{"compound": "Zr2TaVN4", "space_group": "P3m1", "method": "r2SCAN", "cell volume per atom [Å³ per atom]": 10.8}
{"compound": "Ag2CdPbS2Se2", "space_group": "Fmm2", "system": "+2.4% shear strain between [100] and [010]", "method": "HSE12+SOC", "remark": "doubtful", "calculated electronic band gap [eV]": 0.52}
{"compound": "MoCr7", "space_group": "I4/mmm", "system": "+2% biaxial strain in the (001) plane", "method": "r2SCAN", "cell volume per atom [Å³ per atom]": 12.3}
{"compound": "ZnBiI", "space_group": "Cmcm, orthorhombic", "system": "+1.6% uniaxial strain along [001]", "method": "HSE06+D3(BJ)", "calculated electronic band gap [eV]": 0.42}
{"compound": "AgIn2BiS2", "space_group": "I-4m2, tetragonal", "method": "MACE-MPA-0 (machine-learned potential)", "polycrystalline shear modulus in the Voigt-Reuss-Hill approximation [GPa]": 11.97, "Young's modulus E in the Hill approximation [GPa]": 33.04, "C11 [GPa]": 60.62, "C12 [GPa]": 37.07, "C13 [GPa]": 41.04, "C33 [GPa]": 55.24}
{"compound": "HfGa5", "space_group": "Cmmm", "method": "HSE06", "lowest optical phonon frequency at Γ (imaginary shown as negative) [cm^-1]": 46.01}
{"compound": "RbK2H2F", "space_group": "I4/mmm", "system": "+1.5% biaxial strain in the (001) plane, other dimensions held", "method": "optB88-vdW", "calculated smallest direct gap [eV]": 3.881}
{"compound": "WRu3Si4", "space_group": "R3, rhombohedral", "method": "LDA", "ΔHf [eV atom⁻¹]": -0.54}
{"compound": "ordered Mg0.5Zn0.5O", "space_group": "Pmn21, orthorhombic", "system": "+0.8% biaxial strain in the (001) plane", "method": "optPBE-vdW", "strain energy [meV atom⁻¹]": 0.755, "⟨σ∥⟩ (tension positive) [GPa]": 1.079}
{"compound": "CsRbLiBi", "space_group": "P21/m, monoclinic", "method": "r2SCAN", "remark": "doubtful", "direction-averaged hole mass mh (harmonic mean) [mₑ]": 2.223}
{"compound": "VZr2Se2S4", "space_group": "C2/m", "method": "HSE12s", "remark": "doubtful: it includes the strain energy of another functional's geometry", "ΔE_mix vs. P-31m VZr2S6 and P-31m VZr2Se6 [meV atom⁻¹]": -19.41}
{"compound": "Cs2Li2ThO4", "space_group": "C2/m, monoclinic", "method": "PBEsol", "direction-averaged hole mass mh (harmonic mean) [mₑ]": 2.423, "polycrystalline shear modulus in the Voigt-Reuss-Hill approximation [GPa]": 23.56, "Young's modulus E in the Hill approximation [GPa]": 61.45, "Voigt-Reuss-Hill Poisson ratio ν_VRH": 0.304, "longitudinal acoustic velocity (polycrystalline average) [km/s]": 3.662}
{"compound": "CaCu2Al3", "space_group": "P6/mmm, hexagonal", "method": "vdW-DF2", "ΔHf [eV atom⁻¹]": -0.38}
{"compound": "La2AuAg3", "space_group": "Pmm2, orthorhombic", "system": "at 1 GPa", "method": "OFR2", "cell volume per atom [Å³ per atom]": 23.3}
{"compound": "FeAsS4", "space_group": "C2/m", "method": "rVV10", "remark": "not the ground state", "lowest optical phonon frequency at Γ (imaginary shown as negative) [cm^-1]": 131.8}
{"compound": "Y4LiZn", "space_group": "P4/mmm, tetragonal", "method": "HSE06", "C33 [GPa]": 70.99, "C44 [GPa]": 36.17, "Voigt-Reuss-Hill Poisson ratio ν_VRH": 0.209, "longitudinal acoustic velocity (polycrystalline average) [km/s]": 4.413, "polycrystalline shear wave velocity [km/s]": 2.677, "Debye temperature from elastic constants [K]": 291.3}